LAK run on Ga2InSc3N6 (C2/m), C2/m ordering, 40% unlike pairs (remark: doubtful: it includes the strain energy of another functional's geometry) finished: energy difference ΔE with respect to the C2 ordered configuration = -8.398 meV per atom